K3Ca2U3S8 (space group #166)
functional: r²SCAN
net magnetic moment μ: 0.00 μB per atom

Ca2Mn2CoSi3 (space group #129)
functional: r²SCAN
calculated band gap Eg: 0.00 eV